First-principles data

Ba3Si4P6 [P21/m] by DFT-r2SCAN -> single-axis rms displacement u_rms (Ba, 298 K) 0.119 Å, single-axis rms displacement u_rms (Si, 298 K) 0.086 Å, single-axis rms displacement u_rms (P, 298 K) 0.100 Å
YCrSeO₆ [No. 163] by r2SCAN+U -> single-axis rms displacement u_rms (Y, 298 K) 0.067 Å, single-axis rms displacement u_rms (Cr, 298 K) 0.059 Å, single-axis rms displacement u_rms (Se, 298 K) 0.054 Å, single-axis rms displacement u_rms (O, 298 K) 0.074 Å
K2Co(H2P2O7)2·2H2O [P-1] by r2SCAN+U -> single-axis rms displacement u_rms (K, 298 K) 0.165 Å, single-axis rms displacement u_rms (Co, 298 K) 0.109 Å, single-axis rms displacement u_rms (H, 298 K) 0.172 Å, single-axis rms displacement u_rms (P, 298 K) 0.109 Å, single-axis rms displacement u_rms (O, 298 K) 0.138 Å
Ba₂Cu₂Te₂S [No. 12] by r2SCAN+rVV10 -> single-axis rms displacement u_rms (Ba, 298 K) 0.112 Å, single-axis rms displacement u_rms (Cu, 298 K) 0.160 Å, single-axis rms displacement u_rms (Te, 298 K) 0.111 Å, single-axis rms displacement u_rms (S, 298 K) 0.109 Å
D019 Mg₃Sn by DFT-r2SCAN -> single-axis rms displacement u_rms (Mg, 298 K) 0.125 Å, single-axis rms displacement u_rms (Sn, 298 K) 0.114 Å
Al₂TiBr₈ [No. 58] by r2SCAN+U+rVV10 -> single-axis rms displacement u_rms (Al, 298 K) 0.151 Å, single-axis rms displacement u_rms (Ti, 298 K) 0.149 Å, single-axis rms displacement u_rms (Br, 298 K) 0.168 Å
Mn₄GeSe₈ [No. 216] by DFT-r2SCAN -> single-axis rms displacement u_rms (Mn, 298 K) 0.113 Å, single-axis rms displacement u_rms (Ge, 298 K) 0.102 Å, single-axis rms displacement u_rms (Se, 298 K) 0.118 Å
FeV₂O₄ [No. 88] by r2SCAN+U -> single-axis rms displacement u_rms (Fe, 298 K) 0.085 Å, single-axis rms displacement u_rms (V, 298 K) 0.066 Å, single-axis rms displacement u_rms (O, 298 K) 0.075 Å
Mg₂NbMoO₆ [No. 146] by r2SCAN+U -> single-axis rms displacement u_rms (Mg, 298 K) 0.075 Å, single-axis rms displacement u_rms (Nb, 298 K) 0.056 Å, single-axis rms displacement u_rms (Mo, 298 K) 0.054 Å, single-axis rms displacement u_rms (O, 298 K) 0.073 Å
Ba2H3Br [P-3m1] by DFT-r2SCAN -> single-axis rms displacement u_rms (Ba, 298 K) 0.110 Å, single-axis rms displacement u_rms (H, 298 K) 0.184 Å, single-axis rms displacement u_rms (Br, 298 K) 0.134 Å
Co₃B₇O₁₃I [No. 161] by r2SCAN+U -> single-axis rms displacement u_rms (Co, 298 K) 0.078 Å, single-axis rms displacement u_rms (B, 298 K) 0.061 Å, single-axis rms displacement u_rms (O, 298 K) 0.063 Å, single-axis rms displacement u_rms (I, 298 K) 0.089 Å
ordered Mg₀.₅Zn₀.₅O [No. 156] by DFT-r2SCAN -> single-axis rms displacement u_rms (Mg, 298 K) 0.082 Å, single-axis rms displacement u_rms (Zn, 298 K) 0.085 Å, single-axis rms displacement u_rms (O, 298 K) 0.080 Å
stannite-type Cu₂ZnSiSe₄ by DFT-r2SCAN -> single-axis rms displacement u_rms (Cu, 298 K) 0.126 Å, single-axis rms displacement u_rms (Zn, 298 K) 0.114 Å, single-axis rms displacement u_rms (Si, 298 K) 0.088 Å, single-axis rms displacement u_rms (Se, 298 K) 0.095 Å
BaI₂·2H₂O [No. 15] by DFT-r2SCAN -> single-axis rms displacement u_rms (Ba, 298 K) 0.143 Å, single-axis rms displacement u_rms (O, 298 K) 0.154 Å, single-axis rms displacement u_rms (H, 298 K) 0.219 Å, single-axis rms displacement u_rms (I, 298 K) 0.150 Å
Dy₂Co(SO₄)₂(TeO₃)₂ [No. 2] by r2SCAN+U -> single-axis rms displacement u_rms (Dy, 298 K) 0.081 Å, single-axis rms displacement u_rms (Co, 298 K) 0.084 Å, single-axis rms displacement u_rms (Te, 298 K) 0.084 Å, single-axis rms displacement u_rms (S, 298 K) 0.085 Å, single-axis rms displacement u_rms (O, 298 K) 0.110 Å
AgMn₂InTe₄ [No. 121] by r2SCAN+rVV10 -> single-axis rms displacement u_rms (Ag, 298 K) 0.178 Å, single-axis rms displacement u_rms (Mn, 298 K) 0.145 Å, single-axis rms displacement u_rms (In, 298 K) 0.137 Å, single-axis rms displacement u_rms (Te, 298 K) 0.135 Å
SrNb₂O₆ [No. 12] by DFT-r2SCAN -> single-axis rms displacement u_rms (Sr, 298 K) 0.098 Å, single-axis rms displacement u_rms (Nb, 298 K) 0.068 Å, single-axis rms displacement u_rms (O, 298 K) 0.096 Å
Sr2Ru7O18 [P-1] by DFT-r2SCAN -> single-axis rms displacement u_rms (Sr, 298 K) 0.109 Å, single-axis rms displacement u_rms (Ru, 298 K) 0.058 Å, single-axis rms displacement u_rms (O, 298 K) 0.078 Å
α-CoI₂ [No. 164] by r2SCAN+U+rVV10 -> single-axis rms displacement u_rms (Co, 298 K) 0.142 Å, single-axis rms displacement u_rms (I, 298 K) 0.134 Å
IrSiSe [P21/c] by DFT-r2SCAN -> single-axis rms displacement u_rms (Ir, 298 K) 0.052 Å, single-axis rms displacement u_rms (Si, 298 K) 0.063 Å, single-axis rms displacement u_rms (Se, 298 K) 0.060 Å
ordered In₀.₈₇₅Al₀.₁₂₅As [No. 216] by r2SCAN+rVV10 -> single-axis rms displacement u_rms (In, 298 K) 0.112 Å, single-axis rms displacement u_rms (Al, 298 K) 0.103 Å, single-axis rms displacement u_rms (As, 298 K) 0.102 Å
YZn₅ [No. 191] by DFT-r2SCAN -> single-axis rms displacement u_rms (Y, 298 K) 0.092 Å, single-axis rms displacement u_rms (Zn, 298 K) 0.097 Å
Ba4GeP [P4/mmm] by DFT-r2SCAN -> single-axis rms displacement u_rms (Ba, 298 K) 0.137 Å, single-axis rms displacement u_rms (Ge, 298 K) 0.124 Å, single-axis rms displacement u_rms (P, 298 K) 0.121 Å
Ca₂AlCrO₅ [No. 46] by r2SCAN+U -> single-axis rms displacement u_rms (Ca, 298 K) 0.078 Å, single-axis rms displacement u_rms (Al, 298 K) 0.062 Å, single-axis rms displacement u_rms (Cr, 298 K) 0.057 Å, single-axis rms displacement u_rms (O, 298 K) 0.080 Å